## rubidium gold selenide RbAuSe in Cmcm
MS2 results
hole eff. mass (directional harmonic avg.): 0.890 m_0

## YScO2S in P4mm
LMBJ results
remark: doubtful
hole eff. mass (directional harmonic avg.): 1.159 m_0

## calcium zinc selenide CaZnSe2 in R-3m
DFT-LDA results
hole eff. mass (directional harmonic avg.): 0.323 m_0

## Ga2AlInAs3Sb in Cm
HISS results
hole eff. mass (directional harmonic avg.): 0.164 m_0
formation energy referenced to the Fmm2 phases of Ga2Al2As3Sb and Ga2In2As3Sb: -1.167 meV per atom

## cesium yttrium mercury bromide CsYHgBr6 in P312
MGGAC results
remark: doubtful
hole eff. mass (directional harmonic avg.): 5.201 m_0

## BaFeSeO6 in P312
TASK results
remark: doubtful
hole eff. mass (directional harmonic avg.): 3.184 m_0

## Ga2B6N5P3 in P3m1
HLE17 results
hole eff. mass (directional harmonic avg.): 0.427 m_0

## Ga2SeS4 in C2/m
HSE06+D3(BJ) results
hole eff. mass (directional harmonic avg.): 0.693 m_0
VRH shear modulus G: 19.24 GPa
Young's modulus (Voigt–Reuss–Hill average): 46.64 GPa
maximum phonon frequency at Γ (simulation cell): 428.2 cm⁻¹
Poisson's ratio (Hill): 0.212

## yttrium titanium tantalum oxide YTi2TaO8 in I-4m2
GAM results
hole eff. mass (directional harmonic avg.): 4.568 m_0

## Sn2PbSiO8 in C2/m
r²SCAN results
hole eff. mass (directional harmonic avg.): 1.615 m_0

## ZnGa4As4S in R3m
GAM results
remark: doubtful: the gap is so narrow that the bands may be inverted
hole eff. mass (directional harmonic avg.): 0.062 m_0

## CsSrH2F in P4/mmm
GGA-PBEsol results
remark: doubtful
hole eff. mass (directional harmonic avg.): 0.664 m_0